Simulation summary

Formula & Space group & Method & Reflectivity at 450 nm [%] & Reflectivity at 550 nm [%] & Reflectivity at 633 nm [%] & Reflectivity at 650 nm [%] \\
\hline
ZnGa$_8$Al$_2$ & C2/m & DFT-r2SCAN & 88 & 87 & 88 & 88 \\
MoPdPt$_4$ & C2/m & DFT-r2SCAN & 70 & 72 & 68 & 68 \\
LaRh3GaB & Cmcm & DFT-r2SCAN & 51 & 49 & 51 & 52 \\
Sc$_4$Cu$_2$AgAl & R$\bar{3}$m & DFT-r2SCAN & 44 & 43 & 47 & 47 \\
Sr$_3$Pd$_2$Ge$_3$ & Cmcm & DFT-r2SCAN & 43 & 45 & 48 & 50 \\
Ti2PtZn2 & I4/mmm & DFT-r2SCAN & 46 & 52 & 53 & 54 \\
Sr2Pd4GaSn3 & P-4m2 & DFT-r2SCAN & 47 & 69 & 74 & 75 \\
SrCa2Zn2Si2 & R-3m & r2SCAN+rVV10 & 44 & 49 & 45 & 44 \\
ScCuSi$_2$ & Cmcm & DFT-r2SCAN & 54 & 56 & 56 & 57 \\
Na$_2$PdPb & C2/m & DFT-r2SCAN & 45 & 44 & 47 & 49 \\
LiV$_2$B$_6$ & P6/mmm & DFT-r2SCAN & 45 & 61 & 63 & 63 \\
LaPdAuSi2 & I-4m2 & DFT-r2SCAN & 47 & 46 & 48 & 48 \\
Ba$_2$Au$_4$GaSi$_3$ & P$\bar{4}$m2 & DFT-r2SCAN & 46 & 53 & 55 & 56 \\
CaAuGa$_3$ & Cmcm & DFT-r2SCAN & 53 & 56 & 56 & 57 \\
Ca$_3$Zn$_2$Sb$_4$ & C2/m & r2SCAN+rVV10 & 46 & 39 & 44 & 44 \\
Ca2Ir4GaSi3 & P-4m2 & DFT-r2SCAN & 52 & 54 & 54 & 55 \\
Hf2Ni3PdAl2 & P-4m2 & DFT-r2SCAN & 41 & 40 & 36 & 37 \\
Y$_6$Si$_2$BiTe$_3$ & C2/m & r2SCAN+rVV10 & 34 & 35 & 38 & 39 \\
La$_3$Rh$_2$Ge$_4$ & C2/m & DFT-r2SCAN & 46 & 45 & 44 & 45 \\
Cr$_3$Mn$_5$ & Cmmm & DFT-r2SCAN & 41 & 31 & 30 & 31 \\
Ca$_2$LaSi$_4$ & Immm & DFT-r2SCAN & 41 & 33 & 37 & 39 \\
ScIrSi & P$\bar{6}$2m & DFT-r2SCAN & 42 & 43 & 52 & 52 \\
BaAuBi$_3$ & Pmn2$_1$ & r2SCAN+rVV10 & 50 & 55 & 55 & 56 \\
WAlB MAB phase & - & DFT-r2SCAN & 45 & 40 & 38 & 38 \\